First-principles data

[DFT (LDA)] t-HfO2:Sc (P42/nmc) with 12.5% Sc on the cation sublattice and 3.12% charge-compensating V_O on the O sublattice, εxx = εyy = +2% referred to the polar phase's (001) plane, this phase's own lowest-energy orientation, one SQS realization, Hf28Sc4O62 (remark: the same calculation in r2SCAN+rVV10 missed its lab check; the tetragonal cell is distorted, and is tetragonal only on average): mean static dielectric constant at fixed strain = 25.8, static permittivity normal to the film at fixed strain, with its fourfold axis in the film's plane = 27.4, smallest eigenvalue of the static εr tensor at zero strain change = 18.6, intermediate principal value of the clamped static dielectric tensor = 25.0, highest principal static k value at fixed strain = 33.9
[DFT-PBEsol] tetragonal (P42/nmc) Hf0.5Zr0.5O2 with Sr on 3.12% of the cation sites and compensating vacancies on 1.56% of the O sites, clamped to the polar phase's (111) plane at +1% biaxial strain, in its own lowest orientation, one quasi-random Zr16Hf15SrO63 cell (remark: the same calculation in r2SCAN+rVV10 missed its lab check; the tetragonal cell is distorted, and is tetragonal only on average): mean static dielectric constant at fixed strain = 44.2, static permittivity normal to the film at fixed strain, with its fourfold axis at about 55° to the film's normal = 38.6, smallest eigenvalue of the static εr tensor at zero strain change = 22.5, intermediate principal value of the clamped static dielectric tensor = 48.0, highest principal static k value at fixed strain = 62.2
[r²SCAN+rVV10 with PBEsol's Born charges and ε∞] (111)-oriented SrTiO3/LaAlO3 perovskite superlattice, 2 and 2 cation planes in turn, stress-free, space group R3, pseudocubic axes a ≤ b ≤ c, single domain at 0 K and fixed strain (remark: this method missed its lab check; functionals give different space groups; the cell is polar, so this may be a frozen ferroelectric's response; omits the quantum motion that keeps real SrTiO3 non-polar): mean static relative permittivity = 41.6, total (electronic + ionic) out-of-plane dielectric constant = 41.9, εa(0) = 41.4, εb(0) = 41.6, static k value in the c direction = 41.7
[DFT-PBEsol] BaTiO3 (perovskite, 8 f.u.) with H interstitial (×2) and Ba vacancy (×1) defects, most favorable arrangement found, cell and ions relaxed, space group P1, pseudo-cubic axes with a ≤ b ≤ c, monodomain fixed-strain response at 0 K (remark: the same calculation in r2SCAN+rVV10 missed its lab check; the cell is polar, so this may be a frozen ferroelectric's response): mean static relative permittivity = 56.2, εa(0) = 106, εb(0) = 32.7, static k value in the c direction = 30.2
[DFT-PBEsol] La-doped monoclinic Hf0.75Zr0.25O2 (P21/c) with La on 12.5% of cation sites and charge-compensating vacancies on 3.12% of O sites, fully relaxed, single Hf21Zr7La4O62 SQS: mean static dielectric constant at fixed strain = 19.9, smallest eigenvalue of the static εr tensor at zero strain change = 17.2, intermediate principal value of the clamped static dielectric tensor = 20.4, highest principal static k value at fixed strain = 22.2
[DFT-r2SCAN] monoclinic (P21/c) HfO2 with Y on 12.5% of the cation sites and compensating vacancies on 3.12% of the O sites, clamped to the polar phase's (001) plane at 0% biaxial strain, in its own lowest orientation, one quasi-random Hf28Y4O62 cell (remark: not checked against measurements): mean static dielectric constant at fixed strain = 17.4, static relative permittivity perpendicular to the film plane, strain held fixed, long axis along the normal and twofold axis lying in the plane = 15.4, mean optical dielectric constant = 4.44, smallest eigenvalue of the static εr tensor at zero strain change = 15.1, intermediate principal value of the clamped static dielectric tensor = 18.4, highest principal static k value at fixed strain = 18.8
[DFT-HSE06] Ti-substituted Hf0.5Zr0.5O2 with the tetragonal P42/nmc structure and an Ti cation fraction of 6.25%, fully relaxed, single Hf15Zr15Ti2O64 SQS (remark: the same calculation in r2SCAN+rVV10 missed its lab check; the tetragonal cell is distorted, and is tetragonal only on average; the cell is held, and may deform if free; functionals disagree widely): mean static dielectric constant at fixed strain = 47.1, smallest eigenvalue of the static εr tensor at zero strain change = 18.4, intermediate principal value of the clamped static dielectric tensor = 57.7, highest principal static k value at fixed strain = 65.2
[DFT (LDA)] Yb-doped monoclinic HfO2 (P21/c) with Yb on 18.8% of cation sites and charge-compensating vacancies on 4.69% of O sites, fully relaxed, single Hf26Yb6O61 SQS: mean static dielectric constant at fixed strain = 16.5, smallest eigenvalue of the static εr tensor at zero strain change = 14.6, intermediate principal value of the clamped static dielectric tensor = 16.8, highest principal static k value at fixed strain = 17.9
[DFT-PBEsol] anatase-type TiO2 containing 1 interstitial H and 1 O-site N for every 8 formula units, clamped single-domain crystal at 0 K, lowest-energy atomic arrangement found, optimized at zero stress, space group Cm, referred to ideal anatase axes a ≤ b (remark: the same calculation in r2SCAN+rVV10 missed its lab check): mean static relative permittivity = 50.7, εa(0) = 56.5, εb(0) = 66.2, static k value in the c direction = 29.4
[DFT-r2SCAN] HfO2 (polar orthorhombic Pca2₁) doped with Y on 6.25% of the cation sublattice and charge-balanced by vacancies on 1.56% of O sites, film orientation (111), -3% biaxial strain, Hf30Y2O63 simulation cell, one quasi-random structure (remark: not checked against measurements): mean static dielectric constant at fixed strain = 20.8, static dielectric constant normal to the film at fixed strain = 22.4, mean optical dielectric constant = 4.66, ε11^S (static, a = long axis) = 18.1, low-frequency dielectric constant along [010], clamped cell = 21.6, clamped static relative permittivity along the polar axis c = 22.7
[DFT-PBEsol] m-ZrO2 (space group P21/c) with substitutional Ta at 12.5% of cation sites and N at 6.25% of anion sites, fully relaxed, single Zr28Ta4O60N4 SQS: mean static dielectric constant at fixed strain = 21.9, smallest eigenvalue of the static εr tensor at zero strain change = 17.7, intermediate principal value of the clamped static dielectric tensor = 23.7, highest principal static k value at fixed strain = 24.3
[r²SCAN+rVV10] gadolinium–cerium co-doped tetragonal ZrO2 (P42/nmc), on 6.25% and 3.12% of cation sites respectively, with 1.56% of O sites vacant as compensation, fully relaxed, single Zr29Gd2CeO63 SQS (remark: this method missed its lab check): mean static dielectric constant at fixed strain = 40.0, smallest eigenvalue of the static εr tensor at zero strain change = 22.7, intermediate principal value of the clamped static dielectric tensor = 45.2, highest principal static k value at fixed strain = 52.1